DFT results

Q: What does B2GP-PLYP-D3(BJ)//ωB97X-D3(BJ) give for the gas-phase dissociative ionization e⁻ + TiCp2Cl2 → TiCp2Cl⁺ + Cl + 2 e⁻ (remark: not checked against measurements)?
A: The thermochemical threshold at 0 K is 9.94 eV.

Q: What does r2SCAN-D4//ωB97X-D3(BJ) give for the gas-phase dissociative electron attachment e⁻ + WEtF5 → WF5⁻ + C2H5 (remark: not checked against measurements)?
A: The thermochemical threshold at 0 K is -0.07 eV.

Q: What does ωB97M-V//ωB97X-D3(BJ) give for the dissociative attachment of a free electron to OAc (gas phase, products CH3CO⁻ and O) (parent molecule: the neutral radical of the acetato ligand) (remark: not checked against measurements)?
A: The thermochemical threshold at 0 K is 3.98 eV.

Q: What does PBE0-D3(BJ)//ωB97X-D3(BJ) give for the gas-phase dissociative electron attachment e⁻ + AsH2(NH2) → AsH2⁻ + NH2 (remark: not checked against measurements)?
A: The thermochemical threshold at 0 K is 1.47 eV.

Q: What does PBE0-D3(BJ)//ωB97X-D3(BJ) give for the gas-phase ion-pair formation e⁻ + SeCl(OiPr) → SeCl⁻ + OiPr⁺ (rearranged) + e⁻ (remark: not checked against measurements)?
A: The thermochemical threshold at 0 K is 5.61 eV.

Task: estimate the PBE0-D3(BJ)//ωB97X-D3(BJ) result for the gas-phase dissociative electron attachment e⁻ + ReO3H → ReO2H + O⁻ (remark: not checked against measurements; a ground state's spin is unsure).
Answer: thermochemical threshold at 0 K 5.19 eV

Q: What does PBE0-D3(BJ)//ωB97X-D3(BJ) give for the gas-phase dissociative electron attachment e⁻ + Nb(NtBu)(NEt2)2 → Nb(NtBu)(NEt2)⁻ + NEt2 (remark: not checked against measurements; a ground state's spin is unsure)?
A: The thermochemical threshold at 0 K is 3.18 eV.

Task: estimate the ωB97M-V//ωB97X-D3(BJ) result for the gas-phase dissociative electron attachment e⁻ + Zr(OMe)4(CO) → Zr(OMe)3(CO) + OCH3⁻ (remark: not checked against measurements).
Answer: thermochemical threshold at 0 K 2.97 eV